First-principles data

Within CCSD(T)//PBE0-D3(BJ), the gas-phase reaction AlMe2(O2CH) → AlMe2 + O2CH (remark: not checked against measurements; a large T1 diagnostic; the program warned about an electronic state) is found to have a bond strength as the dissociation enthalpy at T = 298 K of 593.3 kJ mol⁻¹.